Computed values

We ran rigid-ion Morse (force field) on alpha-Li2O (-1% strain applied along the [001] axis) and found that its energy relative to the unstrained structure is 0.280 meV/atom and its uniaxial stress (+ tensile, − compressive) is -1.075 GPa.

We ran r²SCAN on ScSbFe2O6 (No. 146) (remark: not the ground state) and found that its crystallographic density D_x is 5.523 g cm⁻³, its mean nearest-neighbor separation is 2.019 angstrom, its a-axis length is 5.274 angstrom, its lattice parameter c is 14.02 angstrom and its average Fe-site bond length (6 nearest neighbors) is 2.148 angstrom.

When BaLaZn2Si2 (No. 164) (+2% (0001) biaxial strain, out-of-plane dimension fixed) is calculated with GGA-PBEsol (remark: without LO-TO splitting), the maximum zone-center phonon frequency (no LO-TO splitting) is 281 1/cm.

When ordered Hf0.5Zr0.5Co2 (No. 216) is calculated with WC, the volume is 13 Å3/atom.

When GaAl2BP4 (No. 6) is calculated with GGA-PBEsol, the volume is 18 Å3/atom.

We ran DFT-LDA on Na2MnSnI6 (R3) and found that its volume is 35 Å3/atom.

We ran r²SCAN on CsNaMg2AsP (Imm2) and found that its directionally averaged hole effective mass (harmonic mean) is 0.693 m_e, its highest Γ-point phonon frequency of the simulation cell is 370.1 1/cm and its ΔE_mix vs. P4mm CsNaMg2P2 and P4mm CsNaMg2As2 is 0.990 meV/atom.

We ran SevenNet-l3i5+D3(BJ) (machine-learned potential) on Cs2AgTlCl5F (No. 107) and found that its highest Γ-point phonon frequency of the simulation cell is 286.9 1/cm.

We ran r²SCAN on ordered BaHf0.5Zr0.5O3 (No. 123) (-0.8% isotropic strain within the (001) plane) (remark: without LO-TO splitting) and found that its maximum zone-center phonon frequency (no LO-TO splitting) is 811 1/cm.

We ran HSE on SrGe2Br5Cl (Cm) and found that its electron effective mass m* is 0.65 m_e.

When Ga3P2As (No. 21) (with the lattice vectors of In3P2As) is calculated with TASK, the calculated minimum direct energy gap is 0.591 eV.

When Ag2HgSiS2Se2 (No. 42) is calculated with r²SCAN, the formation energy from the elements is -0.4 eV per atom.

We ran rigid-ion Morse (force field) on SnGeSiO6 (P312) and found that its lowest zone-centre optic mode frequency (negative when imaginary) is 190.0 1/cm.

When YTaO4 (No. 119) is calculated with SCAN+rVV10, the directionally averaged hole effective mass (harmonic mean) is 2.811 m_e.

When Ti3WRu2 (P4/mmm) is calculated with r2SCAN+SOC, the formation energy from the elements is -0.5 eV per atom.

We ran r²SCAN on ZnIn2TiO6 (No. 146) and found that its formation energy from the elements is -2.2 eV per atom.